Computed values

- TaVMn (Imma): LDA calculated energy band gap 0.00 eV
- V2MoTe6 (C2/m), -0.75% uniaxial strain along [010]: LDA calculated energy band gap 0.00 eV
- CaBiS2Br (C2/m), +3% biaxial strain in the (010) plane, other dimensions held: TASK calculated energy band gap 2.94 eV
- Rb<sub>2</sub>CdF<sub>4</sub> (I4/mmm, tetragonal), +1.6% biaxial (001) strain at constant perpendicular cell length: r2SCAN+D3(BJ)-ATM calculated energy band gap 4.68 eV
- BaMg<sub>2</sub>O<sub>3</sub> (Immm, orthorhombic), at 8 GPa: PBEsol+D3 calculated energy band gap 3.03 eV
- MgSe (R3m, rhombohedral): HISS calculated energy band gap 4.09 eV [expt.: MgSe (zinc blende, F-43m): band gap = 4.05 eV (300 K)]
- ordered Zn<sub>0.5</sub>Mg<sub>0.5</sub>S (P4/mmm, tetragonal): HSE06 calculated energy band gap 0.80 eV
- CdAlSbSe (R3m, rhombohedral): HSE06 calculated energy band gap 1.23 eV
- TlK2RbBr4 (P2/m), +2.4% (001) biaxial strain: LDA calculated energy band gap 3.47 eV
- ordered Ta<sub>0.5</sub>Nb<sub>0.5</sub>Co<sub>2</sub>Al<sub>3</sub> (I4/mmm, tetragonal), +1% biaxial (100) strain at constant perpendicular cell length: optB88-vdW calculated energy band gap 0.00 eV
- Cd<sub>3</sub>Mg<sub>3</sub>S<sub>2</sub>Se<sub>4</sub> (P3m1, trigonal): HISS calculated energy band gap 2.69 eV
- K<sub>2</sub>LaTlI<sub>6</sub> (R3, rhombohedral): PBEsol (remark: doubtful: two programs disagree under PBEsol) calculated energy band gap 2.91 eV